At the harmonic transition-state theory on r2SCAN+rVV10//rev-vdW-DF2 level, the reaction acac* + NH3* → Hacac* + NH2* on Ru(10-15) (Hacac: acetylacetone (enol), acac: acetylacetonate) (remark: the same calculation in rev-vdW-DF2 missed its lab check on barriers) shows a log10 of the forward rate constant in s⁻¹ (200 °C, per site at unit coverages) of 2.9, a log10 of the forward rate constant in s⁻¹ (300 °C, per site at unit coverages) of 4.6, a log10 of the forward rate constant in s⁻¹ (400 °C, per site at unit coverages) of 5.7 and a log10 of the backward rate constant in s⁻¹ (300 °C, per site at unit coverages) of 5.7.
At the harmonic transition-state theory on rev-vdW-DF2 level, the reaction CH3COH* → CH2COH* + H* on Rh(111) (remark: this method missed its lab check on barriers) shows a log10 of the forward rate constant in s⁻¹ (200 °C) of 8.0, a log10 of the forward rate constant in s⁻¹ (300 °C) of 8.7, a log10 of the forward rate constant in s⁻¹ (400 °C) of 9.2 and a log10 of the backward rate constant in s⁻¹ (300 °C, per site at unit coverages) of 7.7.
At the harmonic transition-state theory on rev-vdW-DF2 level, the PO(a) → O(a) + P(a) dissociation step on the Ir(111) facet (remark: this method missed its lab check on barriers) shows a log10 of the forward rate constant in s⁻¹ (200 °C) of -2.6, a log10 of the forward rate constant in s⁻¹ (300 °C) of 0.1, a log10 of the forward rate constant in s⁻¹ (400 °C) of 2.0 and a log10 of the backward rate constant in s⁻¹ (300 °C, per site at unit coverages) of 3.0.
At the harmonic transition-state theory on rev-vdW-DF2 level, the reaction MoO2Cl2* + SiH3* → MoO2Cl* + SiH3Cl* on Mo(111) (remark: this method missed its lab check on barriers; only an estimate, as no saddle converged) shows a log10 of the forward rate constant in s⁻¹ (200 °C, per site at unit coverages) of -15.9, a log10 of the forward rate constant in s⁻¹ (300 °C, per site at unit coverages) of -10.5, a log10 of the forward rate constant in s⁻¹ (400 °C, per site at unit coverages) of -6.7 and a log10 of the backward rate constant in s⁻¹ (300 °C, per site at unit coverages) of 0.7.
At the harmonic transition-state theory on RPBE//rev-vdW-DF2 level, SiCl3I* dissociation into SiCl3* and I* on Si-terminated C54 TiSi2(111) with 8.8 Si adatoms per nm² (in-plane cell area 1.36 nm²) (remark: the reactant is unbound in this method, so this means little) shows a log10 of the forward rate constant in s⁻¹ (200 °C) of 4.4, a log10 of the forward rate constant in s⁻¹ (300 °C) of 5.8 and a log10 of the forward rate constant in s⁻¹ (400 °C) of 6.8.